Simulation summary

According to LAK on r2SCAN geometries, an O atom (bonded to 3 Ga at 1.86 to 2.02 Å) in amorphous ternary oxide containing indium and gallium in a mole ratio of 1 to 1 (quenched structure 5, no defects) (remark: such values missed their lab check; a learned potential made the glass) has an electric quadrupole coupling constant C_Q of the O-17 nucleus of 4.30 MHz.
According to LAK on r2SCAN geometries, an O atom (bonded to 1 In and 3 Zn; 3.19 Å from the defect) at an O vacancy (charge 0; the missing O was bonded to 1 In and 3 Zn; nearest metals Zn at 1.5 Å, Zn at 2.0 Å, Zn at 2.4 Å, In at 2.5 Å and Zn at 3.1 Å) in amorphous ternary oxide containing indium and zinc in a mole ratio of 1 to 5 (remark: such values missed their lab check; a learned potential made the glass) has an electric quadrupole coupling constant C_Q of the O-17 nucleus of 1.47 MHz.
At the LAK on r2SCAN geometries level, an O atom (bonded to 3 In and 1 Ga; 3.77 Å from the defect) at interstitial H (charge +1; as a hydroxyl; nearest metals Ga at 2.5 Å, Ga at 2.6 Å, Ga at 2.8 Å, Ga at 2.9 Å and In at 3.1 Å) in amorphous In-Ga oxide (In:Ga = 1:2) (remark: such values missed their lab check; a learned potential made the glass; includes a lasting rearrangement of the glass) shows an electric quadrupole coupling constant C_Q of the O-17 nucleus of -1.23 MHz.
According to LAK on r2SCAN geometries, an O atom (bonded to 1 In and 2 Ga at 1.85 to 2.23 Å) in amorphous In-Ga-Zn oxide (In:Ga:Zn = 2:3:1) (defect-free, quenched sample 4) (remark: such values missed their lab check; a learned potential made the glass) has an electric quadrupole coupling constant C_Q of the O-17 nucleus of 4.28 MHz.
According to LAK on r2SCAN geometries, an O atom (bonded to 1 In and 2 Ga; 3.44 Å from the defect) at interstitial H (charge +1; as a hydroxyl; nearest metals Ga at 2.5 Å, Ga at 2.6 Å, In at 2.8 Å, Ga at 2.8 Å and In at 2.9 Å) in amorphous ternary oxide containing indium and gallium in a mole ratio of 1 to 5 (remark: such values missed their lab check; a learned potential made the glass) has an electric quadrupole coupling constant C_Q of the O-17 nucleus of 4.31 MHz.
At the HSE06 on r2SCAN geometries level, an O atom (bonded to 3 Ga; 3.18 Å from the defect) at an O vacancy (charge +2; the missing O was bonded to 1 Ga and 2 Zn; nearest metals Zn at 1.8 Å, Ga at 2.4 Å, Zn at 2.5 Å, Zn at 2.7 Å and Ga at 2.8 Å) in amorphous In-Ga-Zn oxide (In:Ga:Zn = 1:3:6) (remark: such values missed their lab check; a learned potential made the glass; includes a lasting rearrangement of the glass) shows an electric quadrupole coupling constant C_Q of the O-17 nucleus of 5.40 MHz.
At the LAK on r2SCAN geometries level, an O atom (bonded to 4 In; 3.20 Å from the defect) at an O vacancy (charge +2; the missing O was bonded to 4 In; nearest metals In at 2.4 Å, In at 2.4 Å, In at 2.4 Å, In at 2.5 Å and In at 3.1 Å) in amorphous-phase In2O3 (remark: such values missed their lab check; a learned potential made the glass) shows an electric quadrupole coupling constant C_Q of the O-17 nucleus of 3.29 MHz.
At the LAK on r2SCAN geometries level, an O atom (bonded to 2 In, 1 Ga and 1 Zn; 3.40 Å from the defect) at an O vacancy holding two H (charge 0; as two H on metals; the missing O was bonded to 2 In and 2 Ga; nearest metals Ga at 1.6 Å, Ga at 1.9 Å, In at 2.9 Å, In at 3.4 Å and In at 3.5 Å) in amorphous 3:2:1 indium-gallium-zinc oxide (remark: such values missed their lab check; a learned potential made the glass; includes a lasting rearrangement of the glass) shows an electric quadrupole coupling constant C_Q of the O-17 nucleus of 1.78 MHz.
According to r2SCAN with semicore states, an O atom (bonded to 3 In and 1 Zn at 2.05 to 2.20 Å) in amorphous ternary oxide containing indium and zinc in a mole ratio of 2 to 1 (quenched structure 8, no defects) (remark: such values missed their lab check; a learned potential made the glass) has an electric quadrupole coupling constant C_Q of the O-17 nucleus of -2.27 MHz.
According to LAK on r2SCAN geometries, an O atom (bonded to 4 In at 2.09 to 2.33 Å) in amorphous ternary oxide containing indium and zinc in a mole ratio of 1 to 1 (quenched structure 7, no defects) (remark: such values missed their lab check; a learned potential made the glass) has an electric quadrupole coupling constant C_Q of the O-17 nucleus of -1.51 MHz.
According to r2SCAN, an O atom (bonded to 2 Ga and 1 Zn; 2.88 Å from the defect) at an O vacancy (charge 0; the missing O was bonded to 3 Ga; nearest metals Ga at 1.5 Å, Ga at 1.7 Å, Ga at 2.9 Å, Ga at 3.0 Å and Zn at 3.5 Å) in amorphous Ga-Zn oxide (Ga:Zn = 5:1) (remark: such values missed their lab check; a learned potential made the glass) has an electric quadrupole coupling constant C_Q of the O-17 nucleus of 5.12 MHz and an EFG asymmetry parameter η of 0.17.
At the LAK on r2SCAN geometries level, an O atom (bonded to 2 Ga and 1 Zn; 2.20 Å from the defect) at interstitial H (charge -1; as a hydroxyl; nearest metals Ga at 2.5 Å, Zn at 2.5 Å, Zn at 2.5 Å, Ga at 3.0 Å and Ga at 3.0 Å) in amorphous Ga-Zn oxide (Ga:Zn = 2:1) (remark: such values missed their lab check; a learned potential made the glass; metals trap two of the electrons; includes a lasting rearrangement of the glass) shows an electric quadrupole coupling constant C_Q of the O-17 nucleus of 5.98 MHz.